Computed values

fluorosilicate glass (SiOF) with 7% F (modelled as Si36F8O68), one H2 molecule, at one cell's bottleneck, in a ring of 8 Si and 8 O atoms, centred 1.83 Å from the nearest atom of the undisturbed glass, closest contact H to F 2.09 Å by r2SCAN on r2SCAN+rVV10 geometries (remark: not checked against measurements; the glass is a bond-switching model) -> permeation energy barrier ΔE_perm (top of the easiest pathway through the glass, with the free gas as zero) 0.47 eV, diffusion barrier (highest point on the lowest-barrier path through the glass, relative to the lowest-energy site) 0.52 eV
organosilicate glass (SiCOH) in porous form (methyl:Si = 2:3, cell formula Si27C18O45H54), one CO2 molecule, one amorphous cell, at the diffusion path's bottleneck, nearest atom 2.5 Å from its center in the gas-free matrix, minimum penetrant–matrix distance O–H 2.64 Å by r2SCAN on r2SCAN+rVV10 geometries (remark: not checked against measurements; the glass is a bond-switching model; one of the path's saddles is unconfirmed, so the barrier may be too low) -> permeation energy barrier ΔE_perm (top of the easiest pathway through the glass, with the free gas as zero) -0.05 eV, diffusion barrier (highest point on the lowest-barrier path through the glass, relative to the lowest-energy site) 0.12 eV